compound & space group & system & method & remark & result \\
\hline
ZrVCo4 & F-43m & neutral Co-on-V antisite, 24-atom cell & r²SCAN & - & DOS within ~0.4 eV of E$_{F}$ 0.971 states/eV per atom; degree of spin polarisation around E$_{F}$ -24.01 %; total spin magnetic moment of the cell 28.96 Bohr magnetons; largest local magnetic moment (spin contribution) 1.829 Bohr magnetons \\
Ru-Al compound Ru$_{2}$Al$_{3}$ & I4/mmm, no. 139 & Cr$_\text{Al}$ (next to 6 Al and 8 Ru), 1 out of 15 & PBEsol & - & DOS within ~0.4 eV of E$_{F}$ 0.432 states/eV per atom; degree of spin polarisation around E$_{F}$ 21.99 %; total spin magnetic moment of the cell 1.752 Bohr magnetons; largest local magnetic moment (spin contribution) 1.777 Bohr magnetons \\
hexagonal tricobalt nitride & - & Se$_\text{N}$, 1 out of 6 & SCAN+rVV10 & - & DOS within ~0.4 eV of E$_{F}$ 0.678 states/eV per atom; degree of spin polarisation around E$_{F}$ -37.56 %; total spin magnetic moment of the cell 21.26 Bohr magnetons; largest local magnetic moment (spin contribution) 1.276 Bohr magnetons \\
Ta$_{2}$NbRu$_{3}$GeSi$_{2}$ & Amm2, no. 38 & - & PBEsol & - & DOS within ~0.4 eV of E$_{F}$ 0.639 states/eV per atom; maximum zone-centre phonon frequency ω$_{max}$ of the modelled cell 411.4 cm⁻¹ \\
cobalt aluminide & P3m1, no. 156 & Cu$_\text{Co}$ (site 2 of 4), 25% Cu doping & MS-PBEl & - & DOS within ~0.4 eV of E$_{F}$ 0.511 states/eV per atom; degree of spin polarisation around E$_{F}$ -20.14 %; total spin magnetic moment of the cell 3.438 Bohr magnetons; largest local magnetic moment (spin contribution) 1.452 Bohr magnetons \\
A15 Ta3Au & Pm-3n & - & WC & - & DOS within ~0.4 eV of E$_{F}$ 1.122 states/eV per atom \\
Nb-Rh compound NbRh & Pmma, no. 51 & Cd$_\text{Rh}$ (site 2 of 2), 8.33% Cd doping & HSE06 & - & DOS within ~0.4 eV of E$_{F}$ 0.671 states/eV per atom \\
Ba-Au-Zn compound Ba$_{4}$Au$_{3}$Zn & Pmm2, no. 25 & Au$_\text{Zn}^{×}$, supercell size: 32 atoms & AM05 & - & DOS within ~0.4 eV of E$_{F}$ 0.660 states/eV per atom \\
orthorhombic ditungsten carbide & - & - & HISS & - & DOS within ~0.4 eV of E$_{F}$ 0.377 states/eV per atom \\
Zn$_{3}$Al$_{2}$Si$_{3}$N$_{8}$ & Pm, no. 6 & O$_\text{N}$ (site 6 of 8), 1 out of 16 & OFR2 & - & DOS within ~0.4 eV of E$_{F}$ 0.193 states/eV per atom \\
calcium silver gallium germanide (Ca$_{2}$AgGa$_{3}$Ge$_{4}$) & C222, no. 21 & - & PBEsol & - & DOS within ~0.4 eV of E$_{F}$ 0.318 states/eV per atom \\
Ta-Rh-Ni compound TaRhNi$_{2}$ & Amm2, no. 38 & - & LDA & - & DOS within ~0.4 eV of E$_{F}$ 0.492 states/eV per atom \\
Ta-Ni compound TaNi$_{3}$ & P6$_{3}$/mmc, no. 194 & - & PBEsol & - & DOS within ~0.4 eV of E$_{F}$ 0.517 states/eV per atom \\
CoNi3Cu2Al6 & Amm2 & neutral Cu vacancy (14-fold site), 24-atom cell & r²SCAN & - & DOS within ~0.4 eV of E$_{F}$ 0.407 states/eV per atom \\
Mg-Pd-Au compound Mg$_{2}$Pd$_{5}$Au$_{5}$ & C2/m, no. 12 & V$_\text{Pd}^{×}$ (next to 8 Au, 2 Mg and 2 Pd), supercell size: 36 atoms & r²SCAN & - & DOS within ~0.4 eV of E$_{F}$ 0.353 states/eV per atom \\
zirconium tantalum carbide (ZrTa$_{4}$C$_{5}$) & I4/mmm, no. 139 & Ti$_\text{Ta}$ (site 2 of 2), 1 out of 20 & r²SCAN & - & DOS within ~0.4 eV of E$_{F}$ 0.286 states/eV per atom \\
titanium niobium germanide (Ti$_{4}$NbGe$_{3}$) & I4/mcm, no. 140 & - & PBEsol & - & DOS within ~0.4 eV of E$_{F}$ 0.867 states/eV per atom \\
Ag2CuNTe4 & P-421m & - & r2SCAN+SOC & - & DOS within ~0.4 eV of E$_{F}$ 0.448 states/eV per atom \\
ordered W$_{0.2}$Mo$_{0.8}$Rh & P4/mmm, no. 123 & - & PBEsol & - & DOS within ~0.4 eV of E$_{F}$ 0.630 states/eV per atom; G$_{Hill}$ 167.8 GPa; Hill-averaged Young's modulus 424.9 GPa; elastic modulus C$_{11}$ 611.4 GPa; elastic modulus C$_{12}$ 93.99 GPa; elastic modulus C$_{13}$ 200.6 GPa \\
Ti-Ir-Al compound Ti$_{2}$IrAl$_{3}$ & P6$_{3}$/mmc, no. 194 & - & PBEsol+SOC & - & DOS within ~0.4 eV of E$_{F}$ 0.928 states/eV per atom; largest local magnetic moment (spin contribution) 0.405 Bohr magnetons; largest magnitude of the atomic orbital moment μ$_{L}$ 0.017 Bohr magnetons \\
Ba$_{5}$Ge$_{2}$Bi & I4/mcm, no. 140 & V$_\text{Ge}^{×}$, supercell size: 32 atoms & r²SCAN & - & DOS within ~0.4 eV of E$_{F}$ 0.539 states/eV per atom \\
cobalt palladium hafnium germanide (CoPd$_{5}$HfGe$_{4}$) & Amm2, no. 38 & - & WC & - & DOS within ~0.4 eV of E$_{F}$ 0.458 states/eV per atom \\
Ba$_{3}$SrPd$_{2}$Ag$_{6}$Ga$_{8}$ & Fmm2, no. 42 & - & HSE06 & - & DOS within ~0.4 eV of E$_{F}$ 0.446 states/eV per atom \\
Ba3Rh4Sn4 & I-42m & - & vdW-DF3-opt2 & - & DOS within ~0.4 eV of E$_{F}$ 0.562 states/eV per atom \\
lanthanum nickel gold arsenide (La$_{2}$Ni$_{3}$AuAs$_{4}$) & P-4m2, no. 115 & Ni$_\text{Au}^{×}$, supercell size: 40 atoms & PBEsol & - & DOS within ~0.4 eV of E$_{F}$ 0.452 states/eV per atom \\
magnesium rhodium aluminum boride (Mg$_{2}$Rh$_{5}$AlB$_{2}$) & P4/mbm, no. 127 & Ni$_\text{Rh}$ (4-fold site), 5% Ni doping & HSE03 & doubtful: differences from other cells or methods may come from unequal k-meshes, smearings or other settings & DOS within ~0.4 eV of E$_{F}$ 0.225 states/eV per atom \\
InGaPSb & P3m1, no. 156 & Sn$_\text{In}$, 25% Sn doping & PBEsol & - & DOS within ~0.4 eV of E$_{F}$ 0.269 states/eV per atom \\
ReMo3S5Se3 & Cm & neutral sulfur monovacancy (site 1 of 5), supercell of 24 atoms & r2SCAN+rVV10 & doubtful: the cells may differ in a second way, such as a distortion that only some of them made, so their differences needn't come from the stated change & DOS within ~0.4 eV of E$_{F}$ 0.331 states/eV per atom \\
TiSi2 & P3212 & Mg substituting for Ti, 1 in 9 & BEEF-vdW & - & DOS within ~0.4 eV of E$_{F}$ 0.419 states/eV per atom \\
L12 Ni$_{3}$Ge & - & - & optPBE-vdW & - & DOS within ~0.4 eV of E$_{F}$ 0.688 states/eV per atom \\
In$_{6}$Al$_{2}$N$_{5}$P$_{3}$ & P1, no. 1 & Ge$_\text{Al}$ (next to 1 N), 1 out of 4 & PBEsol & doubtful: it relaxed to a cell whose proportions differ from the given one's by over 8% & DOS within ~0.4 eV of E$_{F}$ 0.098 states/eV per atom \\
Ta-Cu-Al compound TaCu$_{2}$Al & P4mm, no. 99 & Al$_\text{Ta}^{×}$, supercell size: 32 atoms & HISS & - & DOS within ~0.4 eV of E$_{F}$ 0.306 states/eV per atom \\